r2SCAN run on TiVCl₆ [No. 12], Cd substituting for vanadium (Cd_V), 1-in-4 replacement finished: M_tot per cell = 3 μ_B, maximum local spin moment = 2.228 μ_B
HSE06 run on hexagonal promethia, neutral Pm monovacancy (VPm), supercell of 30 atoms (remark: 4f levels left out; 4f moments left out) finished: calculated largest E_g near the Fermi energy = 3.720 eV, calculated energy of the lowest unoccupied state relative to the highest occupied state = 1.233 eV, M_tot per cell = 3 μ_B, maximum local spin moment = 0.674 μ_B
OFR2 run on vanadium(IV) oxyfluoride [No. 34], Mn substituting for vanadium (Mn_V), 1-in-8 replacement (remark: doubtful: it includes the strain energy of another functional's geometry) finished: ΔE_sub = 2.70 eV
LDA run on YWO₄ [No. 65] finished: calculated bandgap = 0.00 eV
MS-B86bl run on Zn₂ZrGe₂ [No. 63] finished: density of states within about 0.2 eV of the Fermi energy = 0.279 states/eV per atom
MACE-MPA-0 (machine-learned potential) run on K2PdCd2Cl8 [C2/m] finished: volume = 28.5 A^3/atom
r2SCAN run on silicon(IV) oxide [No. 182] finished: calculated bandgap = 6.16 eV [experiment: SiO2 (phase not stated): band gap 9.0 eV (300 K)]
r2SCAN+D3(BJ)-ATM run on Hf₂CS [No. 160], N substituting for S (NS), x_N = 25% finished: density of states within about 0.4 eV of the Fermi energy = 0.206 states/eV per atom